{"compound": "hexagonal TiMoS4", "space_group": "P-6m2", "system": "neutral S self-interstitial, 24-atom simulation cell, with respect to the elemental phases", "method": "PBE+D3(BJ)", "formation energy E_f [eV]": 1.60}
{"compound": "Mg4Ag3Au", "space_group": "Im-3m", "method": "EAM (force field)", "maximum zone-centre phonon frequency ω_max of the modelled cell [cm-1]": 268.9, "formation energy referenced to the Pm-3m phases of MgAu and MgAg [meV per atom]": 3.042}
{"compound": "AuCuSn2", "system": "(10-10) slab, ~7 Å thick, outermost Sn replaced by Ga", "method": "DFT-PBE", "density of states within about 0.2 eV of the Fermi energy [states/eV per atom]": 0.333}
{"compound": "monoclinic InGa2AlP2As2", "space_group": "Pm", "method": "DFT-PBE", "remark": "doubtful", "static εr": 14.2}
{"compound": "NaSn2", "space_group": "Fmmm", "system": "(100) surface, 11.6 Å film", "method": "DFT-PBEsol", "γ_surf [J m-2]": 0.32}
{"compound": "defect chalcopyrite CdAl2Te4", "system": "Sn-for-Al substitution (site 2 of 2), substitution level 1/10", "method": "DFT-PBE", "unit-cell parameter a [Å]": 6.331, "unit cell dimension c [Å]": 12.02, "avg. dopant–NN distance (4 neighbors) [Å]": 2.945, "relative change in volume per atom [%]": 2.008}
{"compound": "(100) orthorhombic Zn5SeTe4 surface", "space_group": "Imm2", "system": "6.4 Å thick", "method": "DFT-PBEsol", "γ_surf [J m-2]": 0.37}
{"compound": "(110) zinc-blende ZnTe surface", "system": "10.7 Å thick", "experimental value": "ZnTe (zincblende, F-43m): electron affinity 3.53 eV (300 K)", "method": "LDA+U", "electron affinity (EA) [eV]": 3.67}
{"compound": "trigonal WMo3N4", "space_group": "P-3m1", "method": "DFT-PBEsol", "density of states within about 0.4 eV of the Fermi energy [states/eV per atom]": 0.394}
{"compound": "trigonal Hf6O", "space_group": "P-31c", "system": "neutral interstitial H, 42-atom supercell", "method": "DFT (r2SCAN)", "largest atomic shift in the host crystal [Å]": 0.027}
{"compound": "MnP-type chromium phosphide", "method": "DFT-PBEsol", "density of states within about 0.2 eV of the Fermi energy [states/eV per atom]": 0.822}
{"compound": "(10-10) hexagonal cadmium telluride surface", "system": "16.2 Å thick", "experimental value": "CdTe (cubic, F-43m): electron affinity 4.28 eV", "method": "DFT-PBE", "electron affinity (EA) [eV]": 4.24}